Calculated properties

the H3PO4-mediated scission of the Si–O bond of Si(CF3)(OH)2-OSiH3, a cluster model of a low-κ film or a silane monolayer, in water (extra explicit waters: 3, etchant: 1 M, mechanism: associative, path: alternative to the lowest found) was studied in ωB97M-V/SMD//B3LYP-D4 (remark: this method missed its lab check), where its overall free-energy barrier ΔG‡ (25 °C, largest climb from the reactants or any earlier minimum) equals 48.4 kJ/mol. Within RPBE on r²SCAN+rVV10 geometries, a shorted capacitor of polar (Pca21) ZrO2 (111) between Ru(0001) electrodes (6 cation planes thick, hcp Ru strained to fit the film, abrupt single-domain model, polarization counted from cubic fluorite, with 1/2 O added and 1/2 H added for each outermost cation at its top interface, at the bottom electrode) (remark: the same calculation in r2SCAN+rVV10 missed its lab check; includes any change in the interface's bonding) is found to have a Φn(P away from electrode) − Φn(P toward electrode) of -0.18 eV. B on Al's site next to Ca on Al's site in wurtzite AlN in P63mc (in its lowest form at each charge) was studied in DD-r²SCAN (remark: not checked against measurements), where its charge-state -1 relaxation volume, Fermi level pinned to the valence band edge equals 6.5 Å³, its ΔV_rel (q = -1, EF = EC) equals -0.5 Å³, its linear strain dependence of the formation energy under in-plane biaxial tension on (001), defect charge -1, Fermi level pinned at the valence band edge equals -357 meV/%, its minimum ∂E_form/∂ε over orientations, uniaxial tension along [100] with lateral relaxation, charge state -1, Fermi level at Ev equals -176 meV/% and its strain coefficient of the formation energy (tension positive) for uniaxial loading along [100] with free lateral relaxation, most positive over orientations, charge -1, Fermi level at EV equals -28 meV/%. A random O atom in amorphous InZnO_x (In/Zn = 5/1) (pristine structure) was studied in r²SCAN with half a core hole (remark: such values missed their lab check; a learned potential made the glass), where its average O K-edge NEXAFS onset energy (16 sites each bonded to 3 In and 1 Zn, 0.25 Mb cross-section criterion, 1 eV broadening, aligned using the experimental ZnO peak) equals 531.49 eV, its ⟨E_onset⟩ of the O K edge (mean of 18 sites coordinated to 4 In, σ_abs = 0.25 Mb, broadening 1 eV, aligned to exp. ZnO peak) equals 531.42 eV, its site-averaged O K-edge XANES centroid (56 sites, range 528–548 eV, broadening 1 eV, aligned to the experimental ZnO peak) equals 538.38 eV, its center of gravity of the O K-edge absorption spectrum between 528 and 548 eV (broadened by 1 eV, calibrated against the measured peak of ZnO, lowest of 56 sites) equals 537.79 eV, its O K-edge absorption centroid (528–548 eV, 1 eV broadening, calibrated to the measured ZnO peak, maximum over 56 sites) equals 538.91 eV and its O K-edge NEXAFS centroid variability between sites (1 SD, n = 56) equals 0.26 eV. Within HSE06 on r²SCAN geometries, an O atom (bonded to 1 In, 1 Ga and 1 Zn; 3.95 Å from the defect) at an O vacancy holding one H (charge -1; as H on metal; the missing O was bonded to 1 Ga and 2 Zn; nearest metals Zn at 1.6 Å, Ga at 1.6 Å, Zn at 2.6 Å, Zn at 2.7 Å and Zn at 3.4 Å) in a-In–Ga–Zn–O with cation ratio In:Ga:Zn = 2:1:1 (remark: such values missed their lab check; a learned potential made the glass; it may ionize in a larger cell; metals trap two of the electrons, and in HSE06 such forms are almost never as stable as charge +1) is found to have an oxygen-17 quadrupolar coupling C_Q of 5.30 MHz. Within r²SCAN+rVV10, polar orthorhombic (Pca21) Hf0.5Zr0.5O2 with Sr on 3.12% of the cation sites and compensating vacancies on 1.56% of the O sites ((001) film at +2% biaxial strain, one quasi-random Zr16Hf15SrO63 cell) is found to have a d_mean(Sr), bond length of 2.461 angstrom. Within DD-PBE0 on HSE06 geometries, a Mn(Zn) center in wurtzite zinc(II) oxide (charge 0, spin 5/2, about C3v symmetry, nucleus: Zn with 4 O at 1.97 to 1.98 Å, 3.22 Å from the atom with the most spin, mean of 3 alike) is found to have a CQ(⁶⁷Zn) of 2.11 MHz and a N↑ − N↓ in the atom's Voronoi cell of 0.003 electrons. the CH2CH* → C2H2* + H* step on the (001) face of Al/Cu-terminated η2-CuAl, indexed with b < c < a was studied in rev-vdW-DF2 (remark: this method missed its lab check), where its activation barrier relative to the adsorbed reactant equals 1.02 eV. Within RPBE on r²SCAN geometries, potassium in place of an tantalum atom in amorphous Ta50Si20N30 (site-averaged) (remark: not checked against measurements; a learned potential made the glass; some hops differ from the host atom's; only 2 sites gave a value; sites were chosen for an easy hop of the host's atom) is found to have a solute–vacancy binding energy for an adjacent Ta vacancy (positive = attraction) of 1.33 eV. Within optB86b-vdW, polar α-In2Se3-type monolayer Ga2Te3 covered with a monolayer of PtS2 (2×2 on √3×√3 R30°, polar layer lattice-matched by strain and polarized away from PtS2, contact on its octahedral side) (remark: not checked against measurements; rough, as the gap is nearly or fully closed) is found to have an electrostatic potential difference (top vacuum minus bottom vacuum) of -0.962 V. A Ru(i) center in silicon carbodiimide nitride (Si2CN4) in Aea2 was studied in r²SCAN with HSE06 band edges (remark: a lower state may be missing; less sure for a partly filled d or f shell; a charge may not be stable; an unsure finite-size correction; the carriers may be the host's own; the host's gap may be too narrow), where its (+2/+3) defect level above the top of the valence band equals 0.21 eV and its (+2/+3) defect level below the bottom of the conduction band equals 5.56 eV. diffusion of the substitutional Mg–Al-vacancy pair along the Σ3 (111)[1-10] STGB of CsCl-type IrAl was studied in DFT-PBEsol (remark: not checked against measurements), where its activation energy for migration along [1-10] equals 1.56 eV, its activation energy for migration along [11-2] equals 1.56 eV, its minimum migration barrier over directions, relative to the bulk value equals -1.22 eV and its migration barrier in the easiest direction minus the bulk's, plus the segregation energy equals 0.34 eV. The Si(Ga)–Be(Ga) pair in wurtzite gallium(III) nitride (global-minimum configuration found for each charge state) was studied in DD-r²SCAN (remark: not checked against measurements), where its V_rel (q = 0) equals -11.9 Å³, its dE_f/dε for biaxial strain in the (001) plane, tension positive, q = 0 equals 255 meV/%, its strain derivative of the defect formation energy for uniaxial stress along [100] (tensile strain positive), charge state 0, minimum over defect orientations equals 82 meV/% and its strain derivative of the defect formation energy for uniaxial stress along [100] (tensile strain positive), charge state 0, maximum over defect orientations equals 87 meV/%. Within LAK on r²SCAN geometries, a Zn atom (bonded to 5 O at 1.99 to 2.23 Å) in amorphous Ga-Zn oxide (Ga:Zn = 1:2) (defect-free, quenched sample 4) (remark: such values missed their lab check; a learned potential made the glass) is found to have a C_Q (e²qQ/h) of ⁶⁷Zn of 16.5 MHz. The Va(Si)–P(Si) pair in α-quartz silicon dioxide in P3221 (spin magnetic moments of 2 and 1 μB in charge states +1 and 0, respectively) was studied in DFT-HSE06 (remark: such values missed their lab check), where its energy released on relaxing charge state +1 from the equilibrium geometry of charge state 0 to its own equals 2.25 eV and its energy released on relaxing charge state 0 from the equilibrium geometry of charge state +1 to its own equals 4.50 eV. Within r²SCAN on HSE06 geometries, the N(O)–Mg(Hf) pair in monoclinic hafnium dioxide (charge 0, spin 1/2, on the O site with 3 Hf at a mean 2.08 Å, about C1 symmetry, nucleus: Hf with 6 O at 2.09 to 2.19 Å and 1 N at 2.21 Å, 2.21 Å from the atom with the most spin) (remark: the isotropic part lacks core polarization) is found to have an isotropic component of the ¹⁷⁷Hf hyperfine tensor of -26.6 MHz and a dipolar ¹⁷⁷Hf hyperfine coupling constant T (A∥ = a_iso + 2T) of -0.91 MHz.